## dissociation of aqueous [Pb(C$_3$H$_4$N$_2$)(H$_2$O)$_3$]²⁺ into [Pb(C$_3$H$_4$N$_2$)(OH)(H$_2$O)$_2$]⁺ and H⁺, ligand, in any protonation state: imidazole
r2SCAN-D4/SMD//B3LYP-D4 with 12 explicit outer waters results
remark: the same calculation in ωB97M-V/SMD missed its lab check; the method's mean absolute error on like measurements is 2.6 log units
pKa at 25 °C: 5.6